With MS-PBEl, we obtain for Mn$_{2}$C (I4/mcm) a spin polarization around the Fermi energy of 19.56 % and a maximum atom-resolved spin moment of 1.128 μ_B.

Calculations on A15 Mo$_{3}$Ge with DFT-PBEsol yield a mean atomic volume of 14.8 Å3/atom.

With DFT (LDA), we obtain for a sheet of SnAsSe3 (two layers, parallel, Se over a deeper Se) an electronic density of states near the Fermi level (within about 0.2 eV) of 0.517 states/eV per atom.

With hybrid DFT (HSE06), we obtain for Sc3BiSbTe (P2/c) (2 + 2 superlattice) a ΔE$_{f}$ of -1.11 eV atom⁻¹.

With PET-MAD-S 1.6 (machine-learned potential), we obtain for Ba2 F1 H1 I2 (P2₁/m, No. 11) (2:2 superlattice) a mean atomic volume of 29.1 Å3/atom.

With DFT-PBEsol, we obtain for In2Cu5Ir5 (P2/c) (2 + 2 superlattice) a calculated band gap of 0.00 eV.

Calculations on AuPO2 (Pm) with HSE06+D3 yield an average distance from Au to its 2 nearest neighbors of 2.158 Å.

With GAM, we obtain for VCoSi2 (P4/nmm) an electronic density of states near the Fermi level (within about 0.4 eV) of 0.688 states/eV per atom.

Calculations on ordered Sn$_{0.5}$Ge$_{0.5}$Se$_{2}$ (I$\bar{4}$) (1 + 1 superlattice) with DFT-PBEsol yield a calculated band gap of 1.15 eV.

With rVV10, we obtain for VTe$_{2}$ (P$\bar{3}$m1) a ρ of 6.374 g cm⁻³, an average nearest-neighbor distance ⟨d$_{NN}$⟩ of 2.742 Å, an a of 3.752 Å, a unit-cell edge length c of 6.542 Å and an average distance from V to its 6 nearest neighbors of 2.742 Å. As measured, VTe2 (P-3m1) has a = 3.689, c = 6.405 Å (CdI2 type).

With MACE-MPA-0 (machine-learned potential), we obtain for CrRu2Zn2 (I4/mmm) an elastic tensor component C$_{44}$ of 105.4 GPa, a Poisson's ratio ν$_{H}$ in the Hill approximation of 0.308, a polycrystalline P-wave velocity of 5.208 km/s, a polycrystalline transverse sound velocity of 2.745 km/s and a Θ$_{D}$ (elastic) of 383.0 K.

With hybrid DFT (HSE06), we obtain for Sn$_{2}$Nb$_{3}$Hf$_{3}$ (R32) (1 + 1 superlattice) a ΔE$_{f}$ of -0.21 eV atom⁻¹.

With PET-OMat-S (machine-learned potential), we obtain for BiIn$_{2}$Cd$_{2}$SbSe$_{2}$ (Pm) (1 + 1 superlattice) a Hill-averaged shear modulus G$_{H}$ of 15.49 GPa, an isotropic Young's modulus in the Voigt–Reuss–Hill (VRH) scheme of 40.59 GPa, a Poisson's ratio ν$_{H}$ in the Hill approximation of 0.310, a polycrystalline P-wave velocity of 3.140 km/s, a polycrystalline transverse sound velocity of 1.649 km/s and a Θ$_{D}$ (elastic) of 168.9 K.

Calculations on ordered Mo$_{0.5}$W$_{0.5}$O$_{3}$ (P3) (2 + 2 superlattice) with r2SCAN-L yield a mean atomic volume of 12.2 Å3/atom.

Calculations on InAuPt$_{2}$ (I4/mmm) with SevenNet-l3i5 (machine-learned potential) yield a K$_{0}$ of 178 GPa.

With HSE12, we obtain for MgPtAl (P63/mmc) a calculated band gap of 0.00 eV.

Calculations on Li$_{2}$RbTlTeSe (Pm) (4 + 4 superlattice) with DFT (r2SCAN) (remark: doubtful: it includes the strain energy of another functional's geometry) yield a ΔE$_{f}$ of -1.07 eV atom⁻¹.

Calculations on A-type Lu$_{2}$O$_{3}$ (P$\bar{3}$m1) with hybrid DFT (HSE06) yield a calculated band gap of 5.47 eV. Measurements on Lu2O3 (cubic, Ia-3) find a band gap of 5.8 eV.

With DFT-PBEsol, we obtain for IrPdTi$_{2}$SiGe (P2$_{1}$) (2 + 2 superlattice) a mean atomic volume of 14.7 Å3/atom.

Calculations on CuIn (P6$_{3}$/mmc) with optPBE-vdW yield an electronic density of states near the Fermi level (within about 0.4 eV) of 0.432 states/eV per atom.

Calculations on SnMoO4 (I41md) with WC yield an electronic density of states near the Fermi level (within about 0.4 eV) of 0.258 states/eV per atom, a spin polarization around the Fermi energy of 37.71 % and a maximum atom-resolved spin moment of 1.580 μ_B.

With DFT (r2SCAN), we obtain for Co2Zn2SnGe (Cm) (2 + 2 superlattice) a mean atomic volume of 15.6 Å3/atom.

With r2SCAN+D3(BJ), we obtain for VSeS (P$\bar{3}$m1) (2 + 2 superlattice) a calculated band gap of 0.00 eV.

Calculations on BaSrCaMg (Pm) (2 + 2 superlattice) with DFT-PBEsol yield an electronic density of states near the Fermi level (within about 0.4 eV) of 1.196 states/eV per atom, a Hill-averaged shear modulus G$_{H}$ of 5.59 GPa, an isotropic Young's modulus in the Voigt–Reuss–Hill (VRH) scheme of 14.94 GPa, a Poisson's ratio ν$_{H}$ in the Hill approximation of 0.335, a polycrystalline P-wave velocity of 2.833 km/s and a polycrystalline transverse sound velocity of 1.410 km/s.